Calculated properties

The (11-20) surface of Tl2CrF6 (P-3m1) (8.7 Å film) was studied in r2SCAN, where its max. atomic spin moment ms equals 1.740 Bohr magnetons. Within r2SCAN, Ba2HgAs2 (Cmc21) is found to have a direction-averaged hole mass mh (harmonic mean) of 0.246 m0.